According to r2SCAN, a (100)-oriented NiMgLa4 surface in F-43m, cubic (non-spin-polarized) has a specific surface energy of 0.9 J/m^2.
At the r2SCAN level, a (01-12)-oriented Zr2RbS3 surface in P-3m1, trigonal shows a specific surface energy of 0.4 J/m^2.
At the r2SCAN level, the (102) surface of RuIr2Ga4Sn in P-4n2 shows a specific surface energy of 1.6 J/m^2.
At the r2SCAN+rVV10 level, a (312)-oriented GaIn4As5 surface in I-4, tetragonal shows a specific surface energy of 0.7 J/m^2.
According to r2SCAN, a (10-1)-oriented Al2AgNaO4 surface in Pc, monoclinic has a specific surface energy of 1.4 J/m^2.
According to r2SCAN+rVV10, a (10-1)-oriented Y5Ge4Se14 surface in P1, triclinic (remark: perhaps lowered by a distortion) has a specific surface energy of 0.6 J/m^2.
According to r2SCAN, the (110) surface of CuMgZnAlS4 in I-4 has a specific surface energy of 0.6 J/m^2.
According to PBEsol, a (041)-oriented Ga3PtNi2 surface in Cmmm, orthorhombic (non-spin-polarized) has a specific surface energy of 1.6 J/m^2.
According to r2SCAN, the (103) surface of Ni5AlSi in P4/mmm has a specific surface energy of 2.3 J/m^2.
According to r2SCAN+rVV10, a (100)-oriented CaSrN surface in C2/m, monoclinic has a specific surface energy of 0.5 J/m^2.
According to r2SCAN+rVV10, the (001) surface of Ag2MgSiSe4 in I-4 (remark: may be polar) has a specific surface energy of 0.6 J/m^2.
According to r2SCAN+rVV10, a (210)-oriented Cu2BaTe2 surface in Pnma, orthorhombic has a specific surface energy of 0.6 J/m^2.
According to r2SCAN, a (001)-oriented Zr9Hf3O23 surface in P1, triclinic (remark: may be polar) has a specific surface energy of 1.4 J/m^2.
At the r2SCAN level, a (210)-oriented SnHfBa2O6 surface in Fm-3m, cubic shows a specific surface energy of 1.5 J/m^2.
According to PBEsol, the (01-12) surface of hR24-WB3 in R-3m has a specific surface energy of 3.1 J/m^2.
According to r2SCAN, a (110)-oriented Hg3AgPd4 surface in Cmmm, orthorhombic has a specific surface energy of 1.0 J/m^2.
At the r2SCAN level, a (021)-oriented Hf2Lu2O7 surface in C2/m, monoclinic shows a specific surface energy of 1.3 J/m^2.
According to r2SCAN, a (102)-oriented Co5Si surface in Pmmn, orthorhombic has a specific surface energy of 2.0 J/m^2.
At the r2SCAN+rVV10 level, a (01-12)-oriented YLi3Sb2 surface in P-3m1, trigonal shows a specific surface energy of 0.7 J/m^2.
According to r2SCAN, a (120)-oriented Cu3Co8V5Ti3Si8 surface in Pmm2, orthorhombic (non-spin-polarized) (remark: may be polar) has a specific surface energy of 2.6 J/m^2.
According to r2SCAN, a (001)-oriented AgBa3IO7 surface in Cmcm, orthorhombic has a specific surface energy of 0.6 J/m^2.
According to r2SCAN, a (10-10)-oriented PdMgTeO6 surface in P321, trigonal has a specific surface energy of 1.6 J/m^2.
Experimentally, TiO2 (rutile, P42/mnm) has a mean surface energy of 2.2 J/m² (surface enthalpy). At the r2SCAN+rVV10 level, a (210)-oriented TiO2 surface in Pm-3m, cubic shows a specific surface energy of 1.2 J/m^2.
According to r2SCAN+rVV10, the (100) surface of Ga5SbAs4 in P21 has a specific surface energy of 0.7 J/m^2.
According to r2SCAN, a (100)-oriented Fe2MnSi3 surface in Cmmm, orthorhombic has a specific surface energy of 1.6 J/m^2.
According to r2SCAN, a (111)-oriented SnAuLa surface in F-43m, cubic has a specific surface energy of 1.2 J/m^2.
At the r2SCAN level, a (0001)-oriented Hf6BaN9 surface in P-31m, trigonal shows a specific surface energy of 0.7 J/m^2.
According to r2SCAN, the (201) surface of YHO in Pnma has a specific surface energy of 0.8 J/m^2.
At the r2SCAN+rVV10 level, a (131)-oriented GdEuCe3Rb7S12 surface in P2, monoclinic shows a specific surface energy of 0.5 J/m^2.
At the r2SCAN+rVV10 level, a (11-20)-oriented Al13AsP10S3 surface in P3, trigonal shows a specific surface energy of 1.0 J/m^2.
At the r2SCAN level, the (210) surface of Sr3LaAl2Ta2O12 in P-4m2 shows a specific surface energy of 1.2 J/m^2.
At the r2SCAN level, a (001)-oriented In3AgPdRh4Mn3 surface in P21, monoclinic shows a specific surface energy of 1.0 J/m^2.